First-principles data

Sc4PdCdNa8O12 in P-1
functional: the Bethe-Salpeter equation (on r²SCAN's bands)
BSE binding energy of the lowest singlet exciton: 2.276 eV
singlet–triplet energy gap ΔEST: 433.3 meV
energy of the first non-dark singlet exciton relative to the lowest singlet: 1501 meV
energy offset ΔE of the lowest optically bright exciton from the lowest singlet state: 2144 meV